Calculations on Ba3Fe3Ge2NbO14 (P321, #150) with r2SCAN+U yield a ρ of 5.02 g/cm³ and a signed distance to the hull of all other phases (positive above) of 6 meV atom⁻¹.
Calculations on monoclinic RbTaO3 with r2SCAN meta-GGA yield a ρ of 6.27 g/cm³, a signed distance to the hull of all other phases (positive above) of -14 meV atom⁻¹ and a cohesive energy per atom of 6.30 eV/atom.
With r2SCAN meta-GGA, we obtain for Rb2MgZnF6 (Fm-3m) a ρ of 4.57 g/cm³, a signed distance to the hull of all other phases (positive above) of 1 meV atom⁻¹ and a cohesive energy per atom of 4.17 eV/atom.
Calculations on NaNd5Se8 (I-4, #82) with r2SCAN+rVV10 yield a ρ of 6.46 g/cm³ and a signed distance to the hull of all other phases (positive above) of -2 meV atom⁻¹.